PBEsol run on Fe2O3 (R-3c), (0001) surface, 8.8 Å film finished: work function = 3.80 eV [observed: Fe2O3 (α, R-3c): work function = 5.4 eV (single crystal, (0001) face, polished and annealed)]
PBE run on AlInSb2 (P-4m2, tetragonal) finished: shear modulus (Hill average) = 23.77 GPa, Young's modulus (Hill average) = 60.27 GPa, energy of mixing from InSb and AlSb in the F-43m structure = 11.60 meV/atom, Poisson's ratio (Hill average) = 0.268, longitudinal speed of sound in a polycrystal = 3.936 km/s, transverse speed of sound in a polycrystal = 2.217 km/s
WC run on MoSeTe (R3m, rhombohedral), isolated sheet, 2L (remark: doubtful) finished: electron affinity = 3.51 eV
RPBE run on Pd (Fm-3m), (111) surface, 6.7 Å film finished: density of states within about 0.2 eV of the Fermi level = 2.355 states/eV per atom
PBE run on Pt4GeSi3 (Pm, monoclinic), Sb-for-Si substitution (site 3 of 3), 1 out of 12 finished: substitution energy = 1.19 eV
WC run on HfZr3O8 (I-42m, tetragonal), neutral O vacancy (next to 1 Hf and 1 Zr), pure-element reservoirs, 24-atom supercell (remark: doubtful: it includes the strain energy of another functional's geometry) finished: defect formation energy = 6.28 eV
AM05 run on MoCoNiCu (I-4m2, tetragonal) finished: density of states within about 0.2 eV of the Fermi level = 0.803 states/eV per atom, mean Fermi velocity = 2.754 10⁵ m/s
PBE+D3(BJ) run on TiS2 (P-3m1, trigonal), As-for-S substitution, 1 out of 18 finished: substitution energy = 2.00 eV